{"compound": "cubic Cu3Sn", "space_group": "#221", "system": "(111) slab, 8.8 Å film", "method": "PBEsol", "surface formation energy [J/m²]": 0.93}
{"compound": "monoclinic Y3Sc2InN6", "space_group": "#12", "system": "(100) slab, 10.0 Å film", "method": "HSE06", "remark": "doubtful: it includes the strain energy of another functional's geometry", "surface formation energy [J/m²]": 2.45}
{"compound": "tetragonal Ru2CuZn9", "space_group": "#123", "system": "neutral ruthenium vacancy (VRu), 48-atom cell", "method": "r2SCAN", "average outward displacement of the defect's nearest neighbors [Å]": -0.005, "maximum host-atom displacement [Å]": 0.125}
{"compound": "tetragonal Ti5MoBi2", "space_group": "#139", "system": "hafnium-on-titanium substitution (HfTi) (14-fold site), 1 in 20", "method": "PBEsol", "mean density of states in a window of roughly ±0.4 eV centred on EF [states/eV per atom]": 0.896}